alpha-aluminum(III) oxide, Fe-for-Al substitution (FeAl), net spin 3 μB at charge +2 and 2 μB at charge +1; DD-r2SCAN (remark: such barriers missed their lab check, and real ones can be far lower); classical hole-capture energy barrier from the crossing of the configuration-coordinate curves, initial charge +1 0.08 eV; Marcus barrier height for hole trapping at the defect with charge +1 0.06 eV
β-trisilicon tetranitride, Zr-for-Si substitution (ZrSi), net spin 0 μB at charge 0 and 1 μB at charge -1; DD-r2SCAN (remark: such barriers missed their lab check, and real ones can be far lower); classical electron capture barrier at charge 0 from the configuration coordinate diagram 0.56 eV; nonradiative electron capture barrier in the Marcus approximation, charge state 0 before capture 0.30 eV
monoclinic HfO2 [P21/c], Co on Hf's site, net spin 4 μB at charge +1 and 5 μB at charge 0, in a metastable form at charge +1; HSE (remark: the same atoms are lower as another defect; may be a broken-symmetry spin state; the host also self-traps holes; from an extrapolated curve; such barriers missed their lab check, and real ones can be far lower); classical hole-capture energy barrier from the crossing of the configuration-coordinate curves, initial charge 0 0.12 eV; Marcus barrier height for hole trapping at the defect with charge 0 0.14 eV
zinc-blende SiGe, B in an interstitial position (B(i)), an ordered alloy, net spin 0 μB at charge +1 and 1 μB at charge 0, in a metastable form at charge 0; HSE (remark: one charge is never the lowest (negative U); from an extrapolated curve; such barriers missed their lab check, and real ones can be far lower); classical electron capture barrier at charge +1 from the configuration coordinate diagram 0.01 eV; nonradiative electron capture barrier in the Marcus approximation, charge state +1 before capture 0.02 eV; Marcus barrier height for hole trapping at the defect with charge 0 1.16 eV